{"formula": "LuHOSe(010) surface", "sg": "P21/m, monoclinic", "case": "t_film = 3.9 Å", "xc": "AM05", "remark": "doubtful: it includes the strain energy of another functional's geometry", "surface energy [J/m²]": 0.6}
{"formula": "ordered Na0.5Li0.5FeP", "sg": "P4mm, tetragonal", "xc": "PBEsol+DMFT", "largest lasting moment of a d shell in the paramagnet [μB]": 0.201, "largest instantaneous moment of a d shell [μB]": 1.701}
{"formula": "In2CrO6", "sg": "I-42m, tetragonal", "xc": "TASK", "onset of strong absorption (10 per μm) [eV]": 2.909, "reflectance at 589 nm [%]": 17.59, "refractive index at 589 nm": 2.445, "extinction coefficient at 589 nm": 0.000, "refractive index at 193 nm": 1.713, "extinction coefficient at 193 nm": 1.073}
{"formula": "TiNb3Co8", "sg": "P3m1, trigonal", "xc": "r²SCAN", "remark": "doubtful", "lattice constant a [Å]": 4.784, "lattice constant c [Å]": 7.785}
{"formula": "Hf3Ta2C5", "sg": "C2/m", "case": "neutral C vacancy (site 2 of 3), 30-atom cell, from the pure elements", "xc": "LDA", "remark": "doubtful: it includes the strain energy of another functional's geometry", "defect formation energy [eV]": 0.9}
{"formula": "vanadium metal(111) surface", "sg": "Im-3m, cubic", "case": "t_film = 16.2 Å", "measured": "bulk V (Im-3m): band gap 0 eV (a metal, no gap)", "xc": "WC", "calculated band gap [eV]": 0.0}
{"formula": "Mg3Hg2ZnTe6", "sg": "P3m1", "case": "neutral Mg vacancy (site 3 of 3), 36-atom cell", "xc": "LDA", "net spin moment of the cell [μB]": 0.065, "largest spin moment on one atom [μB]": 0.014}
{"formula": "Ga4Al4NP7", "sg": "P1, triclinic", "xc": "HSE06", "calculated widest gap near the Fermi level [eV]": 1.038, "calculated gap between filled and empty levels [eV]": 1.038}
{"formula": "ZnAl", "sg": "P4/mmm, tetragonal", "xc": "HISS", "density of states within about 0.4 eV of the Fermi level [states/eV per atom]": 0.278}
{"formula": "ordered Al0.1In0.3Ga0.6P", "sg": "P1, triclinic", "xc": "LDA", "remark": "doubtful: it includes the strain energy of another functional's geometry", "energy of formation [eV per atom]": -0.4}
{"formula": "NbV2Ga2", "sg": "P4/mbm, tetragonal", "case": "neutral vanadium antisite on the Nb site, supercell size: 30 atoms, reference: pure elements", "xc": "PBEsol", "defect formation energy [eV]": 0.4}
{"formula": "Cu2HfS3", "sg": "P21/m", "case": "(100) surface, 12.1 Å film", "xc": "HSE06", "ionization potential [eV]": 5.5}
{"formula": "IrCo2Al4", "sg": "Cmmm, orthorhombic", "xc": "r²SCAN", "bulk modulus [GPa]": 176}
{"formula": "Sb2Se2Te", "sg": "R3m, rhombohedral", "case": "Ni incorporated on the Sb sublattice (next to 3 Se and 3 Te), 1/14 substitution", "xc": "PBEsol+DMFT", "largest lasting moment of a d shell in the paramagnet [μB]": 0.612, "largest instantaneous moment of a d shell [μB]": 1.033}
{"formula": "Fe2CoNi3(100) surface", "sg": "Cmmm, orthorhombic", "case": "t_film = 5.2 Å", "xc": "PBEsol", "net moment [μB per atom]": 1.6}
{"formula": "LaY4Ag(110) surface", "sg": "P4/mmm, tetragonal", "case": "t_film = 10.1 Å", "xc": "r2SCAN+SOC", "work function [eV]": 2.9}
{"formula": "Ca5As3", "sg": "P63/mcm, hexagonal", "case": "Sr incorporated on the Ca sublattice (14-fold site), 1/20 substitution", "xc": "r²SCAN", "density of states within about 0.4 eV of the Fermi level [states/eV per atom]": 0.231}
{"formula": "Nb2AuC(11-20) surface", "sg": "R3m, rhombohedral", "case": "t_film = 7.8 Å", "xc": "BLYP", "density of states within about 0.2 eV of the Fermi level [states/eV per atom]": 0.740}
{"formula": "Ni2AuIn2(100) surface", "sg": "P4/mbm, tetragonal", "case": "t_film = 6.9 Å", "xc": "PBEsol", "density of states within about 0.2 eV of the Fermi level [states/eV per atom]": 0.659}
{"formula": "B5P2AsSb2", "sg": "R3m", "case": "Bi substituting for Sb (site 2 of 2), 1 in 6", "xc": "r²SCAN", "substitution energy [eV]": 1.3}
{"formula": "Mg2Ir3Zn3", "sg": "Amm2", "case": "neutral N interstitial, 24-atom cell, from the pure elements", "xc": "LDA", "remark": "doubtful: it includes the strain energy of another functional's geometry", "defect formation energy [eV]": -0.3}
{"formula": "CaAg2Zn9", "sg": "C2/m", "case": "neutral Zn vacancy (site 2 of 3), 36-atom cell", "xc": "r²SCAN", "mean outward shift of the defect site's first shell of neighbours [Å]": -0.069, "largest shift of a host atom [Å]": 0.200}
{"formula": "Ga4B2As5Sb", "sg": "P3m1, trigonal", "case": "neutral B vacancy (site 1 of 2), supercell size: 36 atoms, reference: pure elements", "xc": "r²SCAN", "defect formation energy [eV]": 0.8}
{"formula": "MgIn2P2(10-10) surface", "sg": "P63/mmc, hexagonal", "case": "t_film = 10.2 Å", "xc": "HSE06", "remark": "doubtful: it includes the strain energy of another functional's geometry", "surface energy [J/m²]": 1.2}